Calculations on the loss of F⁻ from MoO<sub>2</sub>F on gas-phase electron attachment to leave neutral MoO<sub>2</sub> with ωB97M-V//ωB97X-D3(BJ) (remark: not checked against measurements) yield a thermodynamic threshold (T = 0 K) of 2.52 eV.
With r2SCAN on r2SCAN+rVV10 geometries, we obtain for the reaction Si-H + NH3 → Si-NH2 + H2 of one molecule with one Si-H bond in hydrogenated silicon nitride glass (SiN:H, H atomic fraction 20%) represented by Si<sub>44</sub>N<sub>62</sub>H<sub>26</sub> (cleavage of one 1.48 Å bond chosen for a low-lying transition state, the Si under attack having one H neighbor at 1.48 Å and three N at 1.78, 1.81 and 1.82 Å, the leaving H bonded to 1 Si) (remark: not checked against measurements; the glass is a bond-switching model) a relative energy ΔE of the reactant complex (free gas + empty glass = 0) of -0.41 eV.
Calculations on the gas-phase reaction Al(Me-amd)Cl2 → Al(CH3)Cl2 + CH3NCNCH3 (Me-amd: N,N'-dimethylacetamidinate) with r2SCAN-D4//PBE0-D3(BJ) (remark: the same calculation in ωB97M-V missed its lab check on main-group barriers; the saddle lies below the separated products; a bond opens before this saddle, over an unknown barrier) yield a ΔH‡_298 (single step) of 233.5 kJ/mol.
Calculations on an O atom (bonded to 1 In and 3 Zn at 1.90 to 2.20 Å) in amorphous InGaZnO4 of low density (5.53 g/cm³) (defect-free, quenched sample 5) with r2SCAN with semicore states (remark: such values missed their lab check; a learned potential made the glass) yield an oxygen-17 quadrupolar coupling C_Q of 2.76 MHz.